Calculated properties

Crystal	Symmetry	Case	Method	Remark	WF [eV]	measured
(113) cubic TiN surface	Fm-3m	unreconstructed vicinal with (111) terraces ending in N, next-to-lowest-energy edge termination in PBEsol with chemical potentials halfway between their limits, least coordinated site 3-coordinate Ti, 1.3 N missing per repeat compared with bulk and terraces	RPBE on rescaled PBEsol geometries	not checked against measurements	3.2	TiN (Fm-3m): work function 4.6 eV
bare NiSi(010), in the setting Pnma, whose b is the shortest axis	-	-	r²SCAN+rVV10	the thin slab distorts; the surface is metastable, as it has a lower form	4.8	-